| formula | system | theory | remark | result |
|---|---|---|---|---|
| O interstitial near the Al$_2$O$_3$/4H-SiC(0001) interface | 5.2 Å into a-Al$_2$O$_3$ from interface 2 (C-face 4H-SiC(000$\bar{1}$)/Al$_2$O$_3$), coordinated by 2 Al in charge state 0, by 3 Al in charge state -2 | TASK | one site in one model; one charge is only metastable; the defect moves or rebonds away from this site; the same calculation in HSE06 missed its lab check | E(0/-1) − E$_V$ in terms of the 4H-SiC valence band edge -0.29 eV |
| adsorbate-free amorphous InGaZnO$_4$ | one impact of a neutral 25 eV Ar atom, impacting along the normal, with in-plane distances of 0.86 Å from O (2.0 Å below the surface top) and 1.02 Å from Zn (2.0 Å below the surface top), at 0 K | RPBE on r2SCAN geometries | not checked against measurements; one trajectory, not a mean; a learned potential made the glass | lasting change in total energy on going from the undisturbed target and free incident particle to the relaxed target plus any departed particles at rest 1.64 eV |
| GaN | Mg$_{\mathrm{Ga}}$-Zn$_{\mathrm{Ga}}$ associate, charge 0, spin 1, about Cs symmetry, nucleus: N with 3 Ga at 1.92 to 1.94 Å and 1 Zn at 2.01 Å, 3.22 Å from the atom with the most spin, mean of 2 alike | r2SCAN on HSE06 geometries | probably depends on the cell's size; the sign means little, as η is near 1 | ¹⁴N quadrupole coupling constant e²qQ/h 0.25 MHz |
| the reaction NiCp2* → Ni(cyclo[CCHCHCHCH])(Cp)* + H* on Ni/Si-terminated NiSi(111) precovered with 3.9 I per nm² | 1.54 nm² cell | rev-vdW-DF2 | this method missed its lab check on clean surfaces' barriers; any barrier to entering the layer is left out | E$_{TS}$ relative to the gas-phase reactant -0.46 eV |